First-principles data

Crystal & System & Method & Nearest-neighbor Ga-Se distance (charge state 0) [Å] & Displacement of Ga from the lattice site in charge state 0 [Å] \\
\hline
rhombohedral Bi$_2$Se$_3$ & Ga-on-Bi substitution (GaBi) & r2SCAN+rVV10 & 2.45 & 0.55 \\